DFT results

We ran r2SCAN-D4/SMD//B3LYP-D4 with no outer waters on the aqueous conversion of [Co(HO2)(O2)(H2O)4] (octahedral, quintet, ligand bound by 2 O, protonated at O) to [Co(HO2)(O2)(H2O)3] (trigonal bipyramidal, quintet, ligand bound by 2 O, protonated at O) (balanced by liquid water; ligand, in any protonation state: peroxide) (remark: not checked against measurements; a ligand is largely a radical, so the oxidation state is only formal) and found that its ΔG°(25 °C) is 13.5 kJ mol⁻¹.

We ran RPBE on rescaled r2SCAN geometries on a free-standing 0.45 nm thick (100) film of NiSi₂ [Fm3̄m, no. 225] (3 atomic planes, both outermost planes Si, [011] transport at 300 K) (remark: not checked against measurements) and found that its Sharvin conductance per unit width with EF shifted by -0.2 eV is 8.41 G₀/nm, its Sharvin conductance per unit width with EF shifted by -0.1 eV is 8.65 G₀/nm, its Sharvin conductance per unit width with EF shifted by +0.1 eV is 8.84 G₀/nm and its Sharvin conductance per unit width with EF shifted by +0.2 eV is 8.75 G₀/nm.

We ran HSE06-D3(BJ)//r2SCAN+rVV10 with a CCSD(T) cluster correction on the etch step (*Ge)2(*GeH)GeH + HCl(g) → (*Ge)2(*GeH)GeCl + H2(g) (HCl replacing H) on (2×1) Ge(100) with one hydrogen atom chemisorbed on each atom of the surface dimers (in-plane cell area of 1.28 nm²) (remark: r2SCAN+rVV10 missed its lab check on barriers) and found that its energy barrier from the adsorbed reactants to the transition state is 1.45 eV, its TS energy relative to isolated reactants is 1.25 eV, its reverse barrier from the adsorbed products is 1.92 eV and its effective barrier (largest energy rise from an earlier to a later state along the pathway, including desorption) is 1.45 eV.

We ran r2SCAN on an interstitial O₂ molecule in amorphous In-Ga-Zn oxide (In:Ga:Zn = 1:4:1) (charge -1, as a superoxide ion, with O bonded to Ga at 2.09 Å, and O bonded to Ga at 1.99 Å) (remark: a learned potential made the glass) and found that its distance between the two bonded oxygen atoms is 1.321 angstrom, its highest harmonic frequency from a partial Hessian of the defect atoms only is 1187 cm⁻¹ and its avg. Bader charge per atom of that O is -0.38 e.

We ran PBEsol ΔSCF on r2SCAN+rVV10 geometries on a C atom (bonded to F and 2 C, and to Ru of the surface; C-F 1.41 Å, C-C 1.44 to 1.47 Å, C-surface Ru 2.14 Å) of intact adsorbed hexafluorobutadiene on clean (0001) surface of ruthenium (coverage = 0.99/nm2) (remark: its lab check passed, but had no case like this) and found that its C 1s BE (vs. EF, one-point calibration to experiment) is 286.22 eV.

We ran DD-PBE0 on N_O in amorphous In-Zn oxide (In:Zn = 1:1) (O site, original bond lengths 1.93 Å (Zn) and 2.11, 2.13, 2.62 Å (In)) (remark: a learned potential made the glass; not checked against measurements, and a related check on crystals missed; a single hole may be bound too weakly; one site in one model) and found that its (+/0) defect level below the bottom of the conduction band is 0.93 eV, its (0/−) defect level below the bottom of the conduction band is 0.89 eV, its (+/0) defect level above the top of the valence band is 1.62 eV and its (0/−) defect level above the top of the valence band is 1.66 eV.

When the gas-phase dissociation BCl3(SMe2) → BCl2(SMe2) + Cl is calculated with CCSD(T)//ωB97X-D3(BJ) (remark: not checked against measurements), the ΔE_diss(0 K) is 4.76 eV.

We ran ωB97M-V//r2SCAN+rVV10 with a CCSD(T) cluster correction on the etch step (*Si)3SiH + HCl(g) → (*Si)3SiCl + H2(g) (HCl replacing H) on Si(111), with one H on each top Si atom (1.15 nm² cell) (remark: r2SCAN+rVV10 missed its lab check on barriers) and found that its intrinsic activation energy (relative to the adsorbed reactant) is 1.62 eV, its transition state energy with respect to the separated reactants is 1.50 eV, its reverse barrier from the adsorbed products is 2.36 eV and its overall activation energy with desorption included, taken as the largest climb from any state to a later one is 1.62 eV.

We ran scalar-relativistic r2SCAN on the yttrium–cadmium neutral-atom pair in isolation (lowest state found, a positive value means Cd is the positive end of the dipole) and found that its dipole at 0.3 Å internuclear separation is -0.50 D, its dipole at 0.35 Å internuclear separation is -2.57 D, its dipole at 0.4 Å internuclear separation is -0.83 D, its dipole at 0.45 Å internuclear separation is -0.92 D, its dipole at 0.5 Å internuclear separation is -1.96 D and its dipole at 0.6 Å internuclear separation is -3.09 D.

We ran ωB97M-V//ωB97X-D3(BJ) on the gas-phase dissociative electron attachment e⁻ + MoO(acac) → MoO⁻ + acac (acac: acetylacetonato) (remark: not checked against measurements; a ground state's spin is unsure) and found that its minimum energy thermochemically required for the reaction at 0 K is 3.92 eV.

When the gas-phase reaction MoO2Cl2 + HF → MoO2FCl + HCl is calculated with transition-state theory on PBE0-D3(BJ) (remark: not checked against measurements; the barrier from the reactants' complex may be much higher), the log10 of the pseudo-first-order rate coefficient (s⁻¹) at 200 °C under 100 Pa of the co-reactant is -1.9, the log10 of the pseudo-first-order rate coefficient (s⁻¹) at 300 °C under 100 Pa of the co-reactant is -1.1 and the log10 of the pseudo-first-order rate coefficient (s⁻¹) at 400 °C under 100 Pa of the co-reactant is -0.6.

We ran TASK on r2SCAN+rVV10 geometries on a shorted PbTiO₃ FeCAP (P4mm phase, (001) orientation) with SrO-terminated SrRuO₃(001) on both sides (17 cation planes thick, ending in TiO2, cubic perovskite SrRuO3 strained to fit the film, abrupt single-domain model, with Zr in place of all the outermost cations at its top interface, polarized away from the top interface) (remark: not checked against measurements; sensitive to spin; carriers spilled into the film in r2SCAN+rVV10, so barriers and fields reflect a pinned band edge, not the interface; sensitive to spin in the reference capacitor; carriers spilled into the film in r2SCAN+rVV10, so barriers and fields reflect a pinned band edge, not the interface in the reference capacitor) and found that its top-interface CBO shift from the stoichiometric-interface value is -0.52 eV.